NiRh2V (space group P4/mmm), constrained to the TiRh2Ni lattice by AM05 -> net magnetic moment μ 0.00 μB per atom
CuAlF6 (space group R-3) by hybrid DFT (HSE06) -> net magnetic moment μ 0.25 μB per atom
cesium hexafluoroosmate(V) (space group R-3) by DFT (LDA) -> net magnetic moment μ 0.38 μB per atom
Ag8CuCo (space group Cmmm) by hybrid DFT (HSE06) (remark: not the ground state) -> net magnetic moment μ 0.21 μB per atom
La2Gd2ON3 (space group Pm) by LDA+U -> net magnetic moment μ 1.76 μB per atom
barium iron tantalate (space group Fm-3m) by optB88-vdW (remark: not the ground state) -> net magnetic moment μ 0.50 μB per atom
PbNi2Pt (space group I-4m2), constrained to the PtNi2Ga lattice by DFT (PBEsol) -> net magnetic moment μ 0.00 μB per atom
Al2Co3Fe3V4 (space group I4/mmm) by AM05 -> net magnetic moment μ 0.33 μB per atom
Ni3ZrSi2 (space group P6/mmm) by hybrid DFT (HSE06) -> net magnetic moment μ 0.30 μB per atom
CuCo3Ca2 (space group R-3m), constrained to the Ca2Co3Au lattice by WC -> net magnetic moment μ 0.61 μB per atom
L10 MnPt, uniaxial [001] strain of -0.8% by MVS -> net magnetic moment μ 0.00 μB per atom
Mn3MgSeTe3 (space group C2) by DFT (r2SCAN) -> net magnetic moment μ 0.00 μB per atom
Sc4Dy (space group I4/mmm) by PBEsol+SOC -> net magnetic moment μ 0.94 μB per atom
SnMn3Ge2 (space group P6/mmm) by DFT (r2SCAN) -> net magnetic moment μ 1.12 μB per atom
NiV2In3Se6 (space group P-62m) by SOGGA -> net magnetic moment μ 0.20 μB per atom
NiCoFe4B4 (space group C2/m) by hybrid DFT (HSE06) -> net magnetic moment μ 1.38 μB per atom
MnPrSi (space group P4/nmm), constrained to the PrRhSi lattice by DFT (PBEsol) -> net magnetic moment μ 1.15 μB per atom
MnScNa2Se4 (space group P2/m) by DFT (r2SCAN) -> net magnetic moment μ 0.50 μB per atom
VZrHf2N4 (space group Pmmm), constrained to the Hf2ZrTiN4 lattice by TM -> net magnetic moment μ 0.20 μB per atom
rhombohedral lanthanum ferrite, under biaxial strain of -2.4% in the (0001) plane by hybrid DFT (HSE06) -> net magnetic moment μ 1.00 μB per atom; vs experimental value: unstrained LaFeO3 (orthorhombic perovskite, Pnma): saturation moment per atom = 0.0088 μB (single crystal, in a saturating field, weak ferromagnetic moment of canted antiferromagnet)
RhCoLa (space group Imma) by HISS (remark: not the ground state) -> net magnetic moment μ 0.63 μB per atom
Ru3Ag2Co3 (space group P3m1) by DFT (r2SCAN) (remark: not the ground state) -> net magnetic moment μ 0.88 μB per atom
sodium cobalt oxide (space group P4/nmm) by rev-vdW-DF2+U (remark: not the ground state) -> net magnetic moment μ 1.00 μB per atom
CrSnO2 (space group P63/mmc) by LDA+SOC -> net magnetic moment μ 0.73 μB per atom